DFT results

Compound & Space group & System & Functional & Remark & Result \\
\hline
intermetallic Rh5Pt & P4/mmm & - & r2SCAN & - & DOS near EF (about ±0.4 eV) 1.373 states/eV per atom \\
Sn4SbAs2 & Ama2 & - & PBEsol & - & DOS near EF (about ±0.4 eV) 0.413 states/eV per atom; configurational energy (I-42m ordering taken as zero) 22.63 meV atom⁻¹ \\
NbMo3SSe7 & Pm & - & GFN1-xTB (tight binding) & doubtful: it relaxed to a cell whose proportions differ from the given one's by over 8% & DOS near EF (about ±0.4 eV) 0.430 states/eV per atom \\
intermetallic FeMn3Ni3 & P1 & - & HSE06 & - & DOS near EF (about ±0.4 eV) 0.385 states/eV per atom; spin polarization near the Fermi level -3.25 %; maximum spin magnetic moment on a single atom 3.936 μB \\
IrCoCu2Al6 & P3m1 & - & HSE06 & - & DOS near EF (about ±0.4 eV) 0.203 states/eV per atom \\
Nb2SeS & Fmm2 & - & OFR2 & - & DOS near EF (about ±0.4 eV) 0.677 states/eV per atom \\
intermetallic Ta3Nb4Ru6 & R-3m & - & PBEsol & - & DOS near EF (about ±0.4 eV) 1.008 states/eV per atom \\
nickel vanadium oxide (NiVO4) & P2/c & -0.75% uniaxial strain along [010] & r2SCAN & - & DOS near EF (about ±0.4 eV) 0.292 states/eV per atom; spin polarization near the Fermi level 80.46 %; maximum spin magnetic moment on a single atom 0.918 μB; E_strained − E_unstrained 0.341 meV atom⁻¹; uniaxial stress σ (positive in tension) -1.649 GPa \\
Mg2Ni10As3P & C2 & -1.5% biaxial strain in the (010) plane & HSEsol & - & DOS near EF (about ±0.4 eV) 0.371 states/eV per atom; E_strained − E_unstrained 3.638 meV atom⁻¹; mean in-plane stress σ∥ (positive = tensile) -3.023 GPa \\
scandium indium tin selenide (Sc3In3SnSe8) & R-3m & - & SG4 & - & DOS near EF (about ±0.4 eV) 0.167 states/eV per atom \\
intermetallic LaAu2 & Cmmm & - & HSE06 & - & DOS near EF (about ±0.4 eV) 0.611 states/eV per atom \\
Ti4Mn2Rh4Au2Al3Ga & Fmm2 & - & PBEsol & - & DOS near EF (about ±0.4 eV) 0.456 states/eV per atom \\